The (010) surface of Nb2GeS (space group Imm2) (3.5 Å film) was studied in GGA-PBE, where its density of states within about 0.2 eV of the Fermi level equals 0.822 states/eV per atom. A free-standing 2D crystal of Zn2AsBr (space group No. 160) (thickness of 2 layers) was studied in PBE+D3(BJ) (remark: doubtful), where its work function equals 4.05 eV.